Simulation summary

AgAuZnCl4 (I-4) by PBEsol+D3(BJ) (remark: doubtful: it includes the strain energy of another functional's geometry) => excess enthalpy over a mechanical mixture of I-4 Ag2ZnCl4 and I-4 Au2ZnCl4 -0.825 meV/atom